formula; symmetry; system; theory; ΔE_RPA (rutile − this phase) [meV/atom]; magnitude of the RPA total-energy difference relative to the rutile phase [meV/atom]
CaCl2; Fm-3m; type: rutile; the RPA on a second structure type (on r2SCAN's orbitals); -30; 30